Within GGA-PBEsol, MnRuIrGe [F-43m, cubic] is found to have a volume of 13.4 Å³ per atom.

Ba2Cu3AgO4 [C2/m] was studied in r²SCAN, where its volume equals 17.0 Å³ per atom.

Within GGA-PBEsol, SrPd [C2/m] is found to have a volume of 32.6 Å³ per atom.

Within HSE, ZrNbVGe6 [P2, monoclinic] is found to have a volume of 16.0 Å³ per atom.